DFT results

amorphous InGaZnO4 with a low mass density of 5.24 g cm⁻³, O atom (bonded to 1 In, 1 Ga and 1 Zn at 1.85 to 2.11 Å), defect-free, quenched sample 2 by HSE06 on r2SCAN geometries (remark: such values missed their lab check; a learned potential made the glass) => ¹⁷O C_Q 6.64 MHz